First-principles data

- 9R Li (space group R-3m), (0001) top surface, current along [11-20], single crystal with fully diffuse surfaces: r²SCAN + a Boltzmann size-effect model resistivity at 295 K for a film thickness of 5 nm 19.9 μΩ-cm, resistivity at 295 K for a film thickness of 10 nm 14.8 μΩ-cm, resistivity at 295 K for a film thickness of 20 nm 12.0 μΩ-cm
- Al<sub>3</sub>Cu<sub>2</sub> (space group No. 164), J ∥ [-12-10] on (10-11), single crystal, Fuchs-Sondheimer-type diffuse surfaces with p = 0: r²SCAN + a Boltzmann size-effect model (remark: not checked against measurements; its bulk resistivity comes from a calculation that missed its lab check) resistivity at 295 K for a film thickness of 5 nm 20.7 μΩ-cm, resistivity at 295 K for a film thickness of 10 nm 13.9 μΩ-cm, resistivity at 295 K for a film thickness of 20 nm 10.0 μΩ-cm
- tetragonal Mo<sub>5</sub>Si<sub>3</sub> (space group No. 140), single-crystalline, (001) top surface, in-plane current with I ⟂ [100], specularity parameter p = 0 at all surfaces: r²SCAN + a Boltzmann size-effect model (remark: not checked against measurements; its bulk resistivity comes from a calculation that missed its lab check) resistivity at 295 K for a film thickness of 5 nm 52.1 μΩ-cm, resistivity at 295 K for a film thickness of 10 nm 45.6 μΩ-cm, resistivity at 295 K for a film thickness of 20 nm 42.4 μΩ-cm
- ThCr2Si2-type Co<sub>2</sub>ScSi<sub>2</sub>, J ∥ [1-10] on (111), single crystal, Fuchs-Sondheimer-type diffuse surfaces with p = 0: r²SCAN + a Boltzmann size-effect model (remark: not checked against measurements; its bulk resistivity comes from a calculation that missed its lab check) resistivity at 295 K for a film thickness of 5 nm 33.8 μΩ-cm, resistivity at 295 K for a film thickness of 10 nm 26.2 μΩ-cm, resistivity at 295 K for a film thickness of 20 nm 22.3 μΩ-cm
- Co<sub>2</sub>CaSi<sub>2</sub> (space group No. 139), single-crystalline, (100) top surface, in-plane current with I ⟂ [010], specularity parameter p = 0 at all surfaces: r²SCAN + a Boltzmann size-effect model (remark: not checked against measurements; its bulk resistivity comes from a calculation that missed its lab check) resistivity at 295 K for a film thickness of 5 nm 16.9 μΩ-cm, resistivity at 295 K for a film thickness of 10 nm 13.0 μΩ-cm, resistivity at 295 K for a film thickness of 20 nm 10.6 μΩ-cm
- L21 AlScCu<sub>2</sub>, J ∥ [110] on (001), single crystal, Fuchs-Sondheimer-type diffuse surfaces with p = 0: r²SCAN + a Boltzmann size-effect model (remark: not checked against measurements; its bulk resistivity comes from a calculation that missed its lab check) resistivity at 295 K for a film thickness of 5 nm 20.9 μΩ-cm, resistivity at 295 K for a film thickness of 10 nm 17.2 μΩ-cm, resistivity at 295 K for a film thickness of 20 nm 15.2 μΩ-cm
- Cu3Au-type Cu<sub>3</sub>Pd, single-crystalline, (111) top surface, in-plane current with I ⟂ [10-1], specularity parameter p = 0 at all surfaces: r²SCAN + a Boltzmann size-effect model (remark: not checked against measurements; its bulk resistivity comes from a calculation that missed its lab check) resistivity at 295 K for a film thickness of 5 nm 10.5 μΩ-cm, resistivity at 295 K for a film thickness of 10 nm 6.78 μΩ-cm, resistivity at 295 K for a film thickness of 20 nm 4.81 μΩ-cm
- L12 MgAg3 (space group Pm-3m), (110) top surface, current in that plane and perpendicular to [001], single crystal with fully diffuse surfaces: r²SCAN + a Boltzmann size-effect model (remark: not checked against measurements; its bulk resistivity comes from a calculation that missed its lab check) resistivity at 295 K for a film thickness of 5 nm 13.0 μΩ-cm, resistivity at 295 K for a film thickness of 10 nm 8.19 μΩ-cm, resistivity at 295 K for a film thickness of 20 nm 5.58 μΩ-cm
- LuOs2Si2 (space group I4/mmm), averaged over orientations, single crystal with fully diffuse surfaces: RPBE + a Boltzmann size-effect model (remark: not checked against measurements; its bulk resistivity comes from a calculation that missed its lab check) resistivity at 295 K for a film thickness of 5 nm 32.1 μΩ-cm, resistivity at 295 K for a film thickness of 10 nm 26.0 μΩ-cm, resistivity at 295 K for a film thickness of 20 nm 22.9 μΩ-cm, resistivity at 295 K for a film thickness of 50 nm 21.2 μΩ-cm
- BeRh (space group No. 221), single-crystalline, specularity parameter p = 0, average over crystal orientations: r²SCAN + a Boltzmann size-effect model (remark: not checked against measurements; its bulk resistivity comes from a calculation that missed its lab check) resistivity at 295 K for a film thickness of 5 nm 11.3 μΩ-cm, resistivity at 295 K for a film thickness of 10 nm 8.67 μΩ-cm, resistivity at 295 K for a film thickness of 20 nm 7.27 μΩ-cm, resistivity at 295 K for a film thickness of 50 nm 6.46 μΩ-cm
- Pt<sub>2</sub>Mo (space group No. 71), J ∥ [100] on (011), single crystal, Fuchs-Sondheimer-type diffuse surfaces with p = 0: PBEsol + a Boltzmann size-effect model (remark: not checked against measurements; its bulk resistivity comes from a calculation that missed its lab check; the lattice has imaginary phonons at 295 K in one or more functionals) resistivity at 295 K for a film thickness of 5 nm 12.5 μΩ-cm, resistivity at 295 K for a film thickness of 10 nm 10.4 μΩ-cm, resistivity at 295 K for a film thickness of 20 nm 9.34 μΩ-cm
- NbRh3 (space group Pm-3m), (111) top surface, current along [10-1], single crystal with fully diffuse surfaces: r²SCAN + a Boltzmann size-effect model (remark: not checked against measurements; its bulk resistivity comes from a calculation that missed its lab check) resistivity at 295 K for a film thickness of 5 nm 18.0 μΩ-cm, resistivity at 295 K for a film thickness of 10 nm 13.5 μΩ-cm, resistivity at 295 K for a film thickness of 20 nm 11.0 μΩ-cm
- Be<sub>2</sub>Ta<sub>3</sub> (space group No. 127), J ∥ [100] on (001), single crystal, Fuchs-Sondheimer-type diffuse surfaces with p = 0: r²SCAN + a Boltzmann size-effect model (remark: not checked against measurements; its bulk resistivity comes from a calculation that missed its lab check; the phonons aren't converged) resistivity at 295 K for a film thickness of 5 nm 50.6 μΩ-cm, resistivity at 295 K for a film thickness of 10 nm 44.3 μΩ-cm, resistivity at 295 K for a film thickness of 20 nm 41.2 μΩ-cm
- CrB-type CaSi, J ∥ [100] on (011), single crystal, Fuchs-Sondheimer-type diffuse surfaces with p = 0: r²SCAN + a Boltzmann size-effect model (remark: not checked against measurements; its bulk resistivity comes from a calculation that missed its lab check) resistivity at 295 K for a film thickness of 5 nm 72.9 μΩ-cm, resistivity at 295 K for a film thickness of 10 nm 56.6 μΩ-cm, resistivity at 295 K for a film thickness of 20 nm 47.8 μΩ-cm
- theta-Al<sub>2</sub>Cu (space group No. 140), single-crystalline, (001) top surface, in-plane current with I ⟂ [100], specularity parameter p = 0 at all surfaces: r²SCAN + a Boltzmann size-effect model (remark: not checked against measurements; its bulk resistivity comes from a calculation that missed its lab check) resistivity at 295 K for a film thickness of 5 nm 18.9 μΩ-cm, resistivity at 295 K for a film thickness of 10 nm 12.1 μΩ-cm, resistivity at 295 K for a film thickness of 20 nm 8.57 μΩ-cm
- Ru<sub>2</sub>MgSc<sub>3</sub> (space group No. 123), single-crystalline, (110) top surface, in-plane current with I ⟂ [1-10], specularity parameter p = 0 at all surfaces: r²SCAN + a Boltzmann size-effect model (remark: not checked against measurements; its bulk resistivity comes from a calculation that missed its lab check) resistivity at 295 K for a film thickness of 5 nm 16.0 μΩ-cm, resistivity at 295 K for a film thickness of 10 nm 13.2 μΩ-cm, resistivity at 295 K for a film thickness of 20 nm 11.7 μΩ-cm
- CaNi2Si (space group P63/mmc), (0001) top surface, current along [11-20], single crystal with fully diffuse surfaces: r²SCAN + a Boltzmann size-effect model (remark: not checked against measurements; its bulk resistivity comes from a calculation that missed its lab check) resistivity at 295 K for a film thickness of 5 nm 11.6 μΩ-cm, resistivity at 295 K for a film thickness of 10 nm 10.2 μΩ-cm, resistivity at 295 K for a film thickness of 20 nm 9.29 μΩ-cm
- D022 TiAl<sub>3</sub>, J ∥ [100] on (001), single crystal, diffuse surfaces with p = 0, Strukturbericht D0_22: r²SCAN + a Boltzmann size-effect model (remark: not checked against measurements; its bulk resistivity comes from a calculation that missed its lab check) resistivity at 295 K for a film thickness of 5 nm 19.8 μΩ-cm, resistivity at 295 K for a film thickness of 10 nm 14.8 μΩ-cm, resistivity at 295 K for a film thickness of 20 nm 11.9 μΩ-cm
- AgPd<sub>5</sub>P (space group No. 123), J ∥ [010] on (100), single crystal, Fuchs-Sondheimer-type diffuse surfaces with p = 0: r²SCAN + a Boltzmann size-effect model (remark: not checked against measurements; its bulk resistivity comes from a calculation that missed its lab check) resistivity at 295 K for a film thickness of 5 nm 17.8 μΩ-cm, resistivity at 295 K for a film thickness of 10 nm 13.8 μΩ-cm, resistivity at 295 K for a film thickness of 20 nm 11.4 μΩ-cm
- D019 Rh<sub>3</sub>Mo, J ∥ [0001] on (11-20), single crystal, Fuchs-Sondheimer-type diffuse surfaces with p = 0: r²SCAN + a Boltzmann size-effect model (remark: not checked against measurements; its bulk resistivity comes from a calculation that missed its lab check) resistivity at 295 K for a film thickness of 5 nm 25.3 μΩ-cm, resistivity at 295 K for a film thickness of 10 nm 22.5 μΩ-cm, resistivity at 295 K for a film thickness of 20 nm 20.9 μΩ-cm
- B2 InPd, single-crystalline, (001) top surface, in-plane current with I ⟂ [100], specularity parameter p = 0 at all surfaces: r²SCAN + a Boltzmann size-effect model (remark: not checked against measurements; its bulk resistivity comes from a calculation that missed its lab check) resistivity at 295 K for a film thickness of 5 nm 21.1 μΩ-cm, resistivity at 295 K for a film thickness of 10 nm 15.8 μΩ-cm, resistivity at 295 K for a film thickness of 20 nm 12.9 μΩ-cm
- D022 TaAl<sub>3</sub>, J ⟂ [010] within the (100) surface plane, single crystal, diffuse surfaces with p = 0, Strukturbericht D0_22: r²SCAN + a Boltzmann size-effect model (remark: not checked against measurements; its bulk resistivity comes from a calculation that missed its lab check) resistivity at 295 K for a film thickness of 5 nm 66.8 μΩ-cm, resistivity at 295 K for a film thickness of 10 nm 48.8 μΩ-cm, resistivity at 295 K for a film thickness of 20 nm 38.0 μΩ-cm
- NiAs-type BiPt, single-crystalline, specularity parameter p = 0, average over crystal orientations: r²SCAN+SOC + a Boltzmann size-effect model (remark: not checked against measurements; its bulk resistivity comes from a calculation that missed its lab check) resistivity at 295 K for a film thickness of 5 nm 26.6 μΩ-cm, resistivity at 295 K for a film thickness of 10 nm 21.2 μΩ-cm, resistivity at 295 K for a film thickness of 20 nm 18.3 μΩ-cm, resistivity at 295 K for a film thickness of 50 nm 16.7 μΩ-cm
- CrB-type TaB, J ∥ [001] on (010), single crystal, Fuchs-Sondheimer-type diffuse surfaces with p = 0: r²SCAN + a Boltzmann size-effect model (remark: not checked against measurements; its bulk resistivity comes from a calculation that missed its lab check) resistivity at 295 K for a film thickness of 5 nm 20.0 μΩ-cm, resistivity at 295 K for a film thickness of 10 nm 14.3 μΩ-cm, resistivity at 295 K for a film thickness of 20 nm 11.1 μΩ-cm
- hexagonal WC (space group P-6m2), (10-11) top surface, current in that plane and perpendicular to [-12-10], single crystal with fully diffuse surfaces: r²SCAN + a Boltzmann size-effect model (remark: not checked against measurements; its bulk resistivity comes from a calculation that missed its lab check) resistivity at 295 K for a film thickness of 5 nm 49.5 μΩ-cm, resistivity at 295 K for a film thickness of 10 nm 32.3 μΩ-cm, resistivity at 295 K for a film thickness of 20 nm 22.7 μΩ-cm
- MgCuAl<sub>2</sub> (space group No. 63), single-crystalline, (100) top surface, in-plane current with I ⟂ [001], specularity parameter p = 0 at all surfaces: r²SCAN + a Boltzmann size-effect model (remark: not checked against measurements; its bulk resistivity comes from a calculation that missed its lab check) resistivity at 295 K for a film thickness of 5 nm 19.7 μΩ-cm, resistivity at 295 K for a film thickness of 10 nm 15.1 μΩ-cm, resistivity at 295 K for a film thickness of 20 nm 12.1 μΩ-cm
- L12 TaIr3 (space group Pm-3m), (001) top surface, current in that plane and perpendicular to [100], single crystal with fully diffuse surfaces: r²SCAN + a Boltzmann size-effect model (remark: not checked against measurements; its bulk resistivity comes from a calculation that missed its lab check) resistivity at 295 K for a film thickness of 5 nm 21.1 μΩ-cm, resistivity at 295 K for a film thickness of 10 nm 14.9 μΩ-cm, resistivity at 295 K for a film thickness of 20 nm 11.4 μΩ-cm
- Ni<sub>2</sub>LuSi<sub>2</sub> (space group No. 139), single-crystalline, specularity parameter p = 0, average over crystal orientations: RPBE + a Boltzmann size-effect model (remark: not checked against measurements; its bulk resistivity comes from a calculation that missed its lab check) resistivity at 295 K for a film thickness of 5 nm 29.0 μΩ-cm, resistivity at 295 K for a film thickness of 10 nm 23.6 μΩ-cm, resistivity at 295 K for a film thickness of 20 nm 20.8 μΩ-cm, resistivity at 295 K for a film thickness of 50 nm 19.2 μΩ-cm
- Heusler SnCuRh<sub>2</sub> (space group No. 225), single-crystalline, specularity parameter p = 0, average over crystal orientations: PBEsol + a Boltzmann size-effect model (remark: not checked against measurements; its bulk resistivity comes from a calculation that missed its lab check) resistivity at 295 K for a film thickness of 5 nm 17.0 μΩ-cm, resistivity at 295 K for a film thickness of 10 nm 11.4 μΩ-cm, resistivity at 295 K for a film thickness of 20 nm 8.26 μΩ-cm, resistivity at 295 K for a film thickness of 50 nm 6.14 μΩ-cm
- Rh<sub>2</sub>As (space group No. 225), single-crystalline, specularity parameter p = 0, average over crystal orientations: r²SCAN + a Boltzmann size-effect model (remark: not checked against measurements; its bulk resistivity comes from a calculation that missed its lab check) resistivity at 295 K for a film thickness of 5 nm 13.2 μΩ-cm, resistivity at 295 K for a film thickness of 10 nm 9.13 μΩ-cm, resistivity at 295 K for a film thickness of 20 nm 6.84 μΩ-cm, resistivity at 295 K for a film thickness of 50 nm 5.35 μΩ-cm
- orthorhombic PdSi, single-crystalline, (010) top surface, in-plane current with I ⟂ [100], specularity parameter p = 0 at all surfaces: r²SCAN + a Boltzmann size-effect model (remark: not checked against measurements; its bulk resistivity comes from a calculation that missed its lab check) resistivity at 295 K for a film thickness of 5 nm 27.9 μΩ-cm, resistivity at 295 K for a film thickness of 10 nm 22.8 μΩ-cm, resistivity at 295 K for a film thickness of 20 nm 19.7 μΩ-cm
- D022 Ni<sub>3</sub>V, J ∥ [010] on (101), single crystal, Fuchs-Sondheimer-type diffuse surfaces with p = 0: r²SCAN + a Boltzmann size-effect model (remark: not checked against measurements; its bulk resistivity comes from a calculation that missed its lab check) resistivity at 295 K for a film thickness of 5 nm 23.0 μΩ-cm, resistivity at 295 K for a film thickness of 10 nm 18.7 μΩ-cm, resistivity at 295 K for a film thickness of 20 nm 16.3 μΩ-cm